Tetrakis(dimethylamido)hafnium adsorbed on a full inhibitor layer of phenylphosphonic acid (bound by PhPO3H2 → PC6H6O3* + ½ H2; 2.0 per nm²), less one molecule per cell, on bare W(110) slab (lateral cell area: 1.48 nm²) was studied in transition-state theory on optB88-vdW//r2SCAN+rVV10 (remark: not checked against measurements; with estimated vibrations), where its Arrhenius activation energy for molecular desorption (250 °C) equals 2.16 eV, its lg(k_des/s⁻¹), molecular desorption, T = 150 °C equals -2.1, its lg(k_des/s⁻¹), molecular desorption, T = 250 °C equals 2.8 and its lg(k_des/s⁻¹), molecular desorption, T = 350 °C equals 6.2.
The reaction [C6H4FN]H* + Hf(NMe2)4 → [C6H4FN]Hf(NMe2)3* + HNMe2 (Hf(NMe2)4 = tetrakis(dimethylamido)hafnium) at a full inhibitor layer of FC6H4NH2 (bound by FC6H4NH2 + OH* → C6H5NF* + H2O; 3.3 per nm²) on amorphous HfO2 with 6.7 OH per nm² (1.19 nm² cell) was studied in HSE06-D3(BJ)//r2SCAN+rVV10 (remark: not checked against measurements; an unconfirmed saddle; one patch of a glass that a learned potential made; other bonds change too), where its ΔE‡ relative to the separated reactants equals 0.37 eV and its activation barrier from the adsorbed state equals 1.22 eV.
Within transition-state theory on r2SCAN+rVV10, the reaction Si-H* + Ru(dmpd)2 → Si-Ru(dmpd)* + Hdmpd (with further changes of bonds; Ru(dmpd)2 = bis(2,4-dimethylpentadienyl)ruthenium) on H-terminated Si(100)-(2×1), one H per surface dimer atom (1.18 nm² surface unit cell, gas-phase pressure of 10 Pa) (remark: this method missed its lab check on sticking probabilities; a lower path may exist; crowded by its periodic images; other bonds change too; the saddle may be that of another motion) is found to have a log10 of the net rate per site in s⁻¹ at 150 °C, ignoring competing reactions of -9.5, a log10 of the net rate per site in s⁻¹ at 250 °C, ignoring competing reactions of -7.8, a log10 of the net rate per site in s⁻¹ at 350 °C, ignoring competing reactions of -6.6 and a log10 of the net rate per site in s⁻¹ at 450 °C, ignoring competing reactions of -5.7.
The reaction Ru(cymene)(chd) → Ru(cymene)* + chd* (Ru(cymene)(chd) = (1,3-cyclohexadiene)(p-cymene)ruthenium) at a full inhibitor layer of acetylacetone (enol) (bound by Hacac → C5H7O2* + ½ H2; 3.4 per nm²), less one molecule per cell, on bare TiN(100) (1.78 nm² cell) was studied in rev-vdW-DF2//r2SCAN+rVV10 (remark: not checked against measurements; from a constrained structure, not a true saddle; its electronic state is in doubt), where its activation barrier from the adsorbed state equals 5.17 eV.
Within transition-state theory on optB88-vdW//r2SCAN+rVV10, H2 adsorbed on methylated amorphous SiO2 (a model of SiOCH), with 2.8 Si-CH3 and 1.4 OH per nm², carrying the product of O-H* + Ru(EtCp)(NC4H4) → O-Ru(EtCp)* + pyrrole (1.45 nm² cell) (remark: not checked against measurements; one patch of a glass that a learned potential made; the reference surface relaxed to a lower form; the slab may have a lower form) is found to have an Arrhenius activation energy for molecular desorption (250 °C) of 0.38 eV, a lg(k_des/s⁻¹), molecular desorption, T = 150 °C of 10.8, a lg(k_des/s⁻¹), molecular desorption, T = 250 °C of 11.6, a lg(k_des/s⁻¹), molecular desorption, T = 350 °C of 12.2 and a lg(k_des/s⁻¹), molecular desorption, T = 450 °C of 12.6.
Within transition-state theory on r2SCAN+rVV10, the reaction N-H* + Ru(C6H6)(chd) → N-Ru(chd)(C6H6·H)* (Ru(C6H6)(chd) = (benzene)(1,3-cyclohexadiene)ruthenium) on β-Si3N4(0001) with 6.0 OH and 6.0 NH per nm² (1.50 nm² cell, gas at 10 Pa) (remark: this method missed its lab check on sticking probabilities; a lower path may exist; a structure isn't fully relaxed; other bonds change too; the saddle may be that of another motion; the slab has a lower form; with estimated vibrations) is found to have a log10 of the prefactor of the reaction from the adsorbed state in s⁻¹ at 250 °C of 12.6 and a log10 k_fwd (k_fwd in s⁻¹, adsorbed reactant) at 250 °C of -19.4.
Within r2SCAN+rVV10, the reaction Ru(EtCp)2 → C14H17Ru* + H* (by C-H scission, on the surface's metal atoms; Ru(EtCp)2 = bis(ethylcyclopentadienyl)ruthenium) on bare tetragonal W2N(001), of the β-Mo2N type (1.46 nm² cell) (remark: this method missed its lab check on barriers; crowded by its periodic images; the adsorbed molecule has a nearly broken bond; the slab has a lower form) is found to have an activation barrier from the adsorbed state of 0.20 eV.
The reaction Mo(C6H6)2 → Mo(C6H6)* + C6H6 on wurtzite-structure (B4) CoO(0001) with 5.7 bridging OH per nm², standing in for the native oxide of cobalt (lateral cell area: 1.40 nm²) was studied in optB88-vdW//r2SCAN+rVV10 (remark: r2SCAN+rVV10 missed its lab check on barriers; a lower path may exist; a structure isn't fully relaxed; this method nearly closes the oxide's gap), where its ΔE‡ relative to the separated reactants equals -0.08 eV.
Within optB88-vdW//r2SCAN+rVV10, the reaction RuO4 → RuO2* + O* + O* on clean (100)-oriented TiC surface (lateral cell area: 1.21 nm²) (remark: not checked against measurements; the path was followed in a higher electronic state) is found to have a ΔE_rxn (separated reactants → adsorbed products) of -5.30 eV.
MoCl5 adsorbed on a full inhibitor layer of aniline (bound by aniline → C6H6N* + ½ H2; 3.9 per nm²) on bare Cu(100) (1.01 nm² cell) was studied in rev-vdW-DF2//r2SCAN+rVV10 (remark: not checked against measurements; it binds more strongly between the inhibitors; the adsorbed precursor is ionized, so this holds only at about one per cell), where its non-dissociative adsorption energy (negative if bound) equals -1.01 eV.
Within transition-state theory on optB88-vdW//r2SCAN+rVV10, the reaction HfCl4 → HfCl3* + Cl* at a full inhibitor layer of aniline (bound by aniline → C6H6N* + ½ H2; 3.4 per nm²) on bare W-terminated WC(0001) (0.88 nm² surface unit cell, gas-phase pressure of 10 Pa) (remark: not checked against measurements; the inhibitors move aside, over an unknown barrier; the layer has a lower form; with estimated vibrations) is found to have a log10 of the net rate per site in s⁻¹ at 150 °C, ignoring competing reactions of -3.9, a log10 of the net rate per site in s⁻¹ at 250 °C, ignoring competing reactions of -3.3 and a log10 of the net rate per site in s⁻¹ at 350 °C, ignoring competing reactions of -2.8.
Tetrakis(dimethylamido)hafnium adsorbed on a full inhibitor layer of butanethiol (bound by BuSH + OH* → C4H9S* + H2O; 5.5 per nm²), less one molecule per cell, on hydroxylated w-ZnO(0001) with 5.6 bridging OH nm⁻² (lateral cell area: 1.44 nm²) was studied in optB88-vdW//r2SCAN+rVV10 (remark: not checked against measurements; the polar slab has an unscreened field), where its non-dissociative adsorption energy (negative if bound) equals -0.80 eV.